Computed values

With r2SCAN+rVV10, we obtain for a self-trapped hole polaron in Cs₂LiScCl₆ in R3̄m a self-trapping energy of 0.81 eV, an energy level above the valence band maximum of 2.53 eV and a lattice distortion energy of 1.72 eV.